Calculated properties

Formula & Symmetry & Case & Functional & Remark & Result \\
\hline
Hf$_6$InN & R-3, #148 & substitutional phosphorus impurity at the nitrogen site, 1/4 substitution & DFT (PBEsol) & - & electronic density of states near the Fermi level (within about 0.4 eV) 0.861 states/eV per atom \\
La$_2$YSb$_2$ & P4/mbm, #127 & - & r²SCAN+SOC & - & electronic density of states near the Fermi level (within about 0.4 eV) 0.825 states/eV per atom \\
Au$_4$Cu$_3$In & C2/m, #12 & neutral copper-on-indium antisite, 32-atom supercell & DFT (PBEsol) & doubtful: it relaxed to a cell whose proportions differ from the given one's by over 8% & electronic density of states near the Fermi level (within about 0.4 eV) 0.308 states/eV per atom \\
Sc$_3$Ru$_2$Au & P4/mmm, #123 & neutral carbon at an interstitial site, 24-atom supercell & DFT (r2SCAN) & - & electronic density of states near the Fermi level (within about 0.4 eV) 0.419 states/eV per atom \\
Sr$_2$TiRuO$_6$ & P4/mmm, #123 & - & DFT (r2SCAN) & - & electronic density of states near the Fermi level (within about 0.4 eV) 0.361 states/eV per atom \\
MoNbAs$_3$ & C2/m, #12 & - & DFT (PBEsol) & - & electronic density of states near the Fermi level (within about 0.4 eV) 0.460 states/eV per atom \\
Cu2Al3 & P-3m1 & Ir substituting for Cu, 1 in 12 & BLYP & - & electronic density of states near the Fermi level (within about 0.4 eV) 0.265 states/eV per atom \\
Hf$_5$Zr$_2$N$_7$ & I4/mmm, #139 & substitutional carbon impurity at the nitrogen site (site 2 of 4), 2.86% C doping & DFT (PBEsol) & - & electronic density of states near the Fermi level (within about 0.4 eV) 0.295 states/eV per atom \\
Co$_6$SiGe$_2$ & P-62m, #189 & - & MS-PBEl & - & electronic density of states near the Fermi level (within about 0.4 eV) 0.763 states/eV per atom; spin polarization P close to the Fermi level -63.58 %; largest atomic spin magnetic moment 1.319 μB \\
Ta$_5$MoN$_6$ & P31m, #157 & - & hybrid DFT (HSE06) & - & electronic density of states near the Fermi level (within about 0.4 eV) 0.209 states/eV per atom \\
BaPdGa$_6$ & P4/mmm, #123 & neutral gallium-on-palladium antisite, 32-atom supercell & hybrid DFT (HSE06) & - & electronic density of states near the Fermi level (within about 0.4 eV) 0.233 states/eV per atom \\
Pt$_2$Pd$_4$GeSi$_2$ & P1, #1 & neutral silicon vacancy (site 2 of 2), 27-atom supercell & r²SCAN+D3(BJ)+SOC & - & electronic density of states near the Fermi level (within about 0.4 eV) 0.337 states/eV per atom \\